Task: estimate the HISS result for the (11-20) surface of CaHgO2 [P63/mmc] (8.9 Å film).
Answer: calculated smallest direct gap 4.366 eV

Q: What does GGA-PBEsol give for a tin atom occupying an aluminum lattice site (8-fold site) in Y3ScAl4 [#123] (1 out of 16)?
A: The density of states within about 0.4 eV of the Fermi level is 0.544 states/eV per atom.

Q: What does r²SCAN give for the (100) surface of ScRu4Sn3 [#139] (11.2 Å thick film)?
A: The density of states within about 0.2 eV of the Fermi level is 0.495 states/eV per atom.

Q: What does SevenNet-0 (machine-learned potential) give for Ca2Mg3Au2Ga [#8]?
A: The shear modulus (Hill average) is 12.73 GPa, the Young's modulus (Hill average) is 35.02 GPa, the Poisson's ratio (Hill average) is 0.375, the longitudinal speed of sound in a polycrystal is 3.395 km/s, the transverse speed of sound in a polycrystal is 1.518 km/s and the elastic Debye temperature is 178.8 K.

Task: estimate the r²SCAN result for the (001) surface of MoNiSi [#62] (10.4 Å thick film).
Answer: mean distance to the nearest neighbour 2.350 Å, distance between the film's outermost nuclei 9.211 Å and shortest distance between two atoms 2.233 Å

Q: What does GGA-PBEsol give for the (001) surface of ScGe3 [#63] (9.5 Å thick film)?
A: The surface energy is 1.21 J/m².

Task: estimate the GGA-PBEsol result for a neutral cadmium antisite on the zinc site in ordered Cd0.75Zn0.25S0.25Te0.75 [#160] (32-atom supercell, elemental reference states).
Answer: defect formation energy 0.04 eV

Task: estimate the PET-OMAD-S (machine-learned potential) result for SrCa8Bi6 [#148] (remark: without LO-TO splitting).
Answer: top optical phonon 202 cm⁻¹

Task: estimate the GGA-PBEsol result for an indium atom occupying a gallium lattice site in ordered Ga0.25Al0.75Sb [#6] (1 out of 4).
Answer: calculated widest gap near the Fermi level 0.600 eV and calculated gap between filled and empty levels 0.600 eV

Task: estimate the WC result for a bismuth atom occupying a tellurium lattice site (6-fold site) in BaCaMnTe3 [#63] (1 out of 18) (remark: not the ground state; doubtful: it includes the strain energy of another functional's geometry).
Answer: substitution energy 1.94 eV

Q: What does HSE12s give for a neutral vacancy on the boron sublattice in AlB2-type UB2 (periodic cell with 36 atoms)?
A: The density of states within about 0.4 eV of the Fermi level is 0.617 states/eV per atom.

Q: What does GGA-PBEsol give for Hf4Zr3Ti3CuRh [#160]?
A: The volume is 18.9 Å³ per atom.

Task: estimate the mTASK result for the (100) surface of Ag3Cu [#129] (8.5 Å thick film).
Answer: work function 3.60 eV

Q: What does DD-PBE0 give for P substituting for O (next to 1 Ti and 3 Zn) in Zn2TiO4 [P4322] (1 in 16) (remark: doubtful)?
A: The calculated widest gap near the Fermi level is 1.064 eV, the net spin moment of the cell is 0.500 μB and the largest spin moment on one atom is 0.205 μB.
Experimentally, undoped Zn2TiO4 (cubic inverse spinel, Fd-3m) has an optical gap of 3.56 eV (direct Tauc plot, phase assigned within multiphase powder, diffuse reflectance Tauc plot).

Task: estimate the r2SCAN+rVV10 result for a neutral Te-on-Pd antisite in TiPdTe4 [P-3m1] (24-atom cell).
Answer: mean outward shift of the defect site's first shell of neighbours 0.255 Å and largest shift of a host atom 0.258 Å

Q: What does GGA-PBEsol give for a neutral vacancy on the germanium sublattice (site 2 of 3) in ordered Sn0.4Ge0.6S0.2Se0.8 [#8] (30-atom supercell, elemental reference states)?
A: The defect formation energy is 0.48 eV.

Task: estimate the r²SCAN result for LaTi2Ir2 [I4/mmm].
Answer: density of states within about 0.4 eV of the Fermi level 0.871 states/eV per atom

Task: estimate the r²SCAN result for Sc5CNCl7 [#8] (mid pair).
Answer: shortest distance between the two N atoms 3.498 Å

Task: estimate the DFT-LDA result for the (101) surface of Nb5Pd4Au [P4/mmm] (11.1 Å film).
Answer: work function 4.22 eV

Task: estimate the HISS result for CaAu2Zn5 [#71].
Answer: density of states within about 0.2 eV of the Fermi level 0.321 states/eV per atom

Task: estimate the mBEEF result for a ruthenium atom occupying an iridium lattice site (4-fold site) in Sr2MgIr3Sb4 [#21] (1 out of 9).
Answer: density of states within about 0.4 eV of the Fermi level 0.528 states/eV per atom

Q: What does r²SCAN give for a silver atom occupying a palladium lattice site (12-fold site) in SrPd6Si4 [#187] (1 out of 18)?
A: The density of states within about 0.4 eV of the Fermi level is 0.370 states/eV per atom.

Task: estimate the PET-OMat-S (machine-learned potential) result for Zr3Te2Se [#63].
Answer: shear modulus (Hill average) 54.05 GPa, Young's modulus (Hill average) 136.4 GPa, highest zone-centre vibration of the computed cell 206.2 cm⁻¹, energy of mixing from ZrTe and ZrSe in the P63/mmc structure 28.24 meV/atom, Poisson's ratio (Hill average) 0.262 and longitudinal speed of sound in a polycrystal 4.772 km/s

Q: What does HSE12 give for a neutral vacancy on the gallium sublattice (4-fold site) in BaPtGa3 [#107] (periodic cell with 25 atoms)?
A: The density of states within about 0.4 eV of the Fermi level is 0.394 states/eV per atom.